First-principles data

| formula | case | functional | length of the new Ge-Si bond in the product [Å] | length of the new Ge-H bond in the product [Å] |
|---|---|---|---|---|
| H-terminated Si(110) | reaction GeCl2(g) + H* → GeHCl2* (insertion in a surface bond) at a surface Si atom, 1.25 nm² slab cell | r²SCAN+rVV10 | 2.41 | 1.52 |